Within DFT-r2SCAN, a Na atom occupying a Hf lattice site (NaHf) in monoclinic hafnium(IV) oxide (space group P2₁/c) (total magnetic moment 1 μB for q = 0 and 0 μB for q = -1, metastable configuration at q = -1) (remark: one vibration describes it poorly; from an extrapolated curve; such barriers missed their lab check, and real ones can be far lower) is found to have a classical capture barrier from the configuration-coordinate curves (electron capture at charge 0) of 1.87 eV and a Marcus capture barrier (electron capture at charge 0) of 1.23 eV.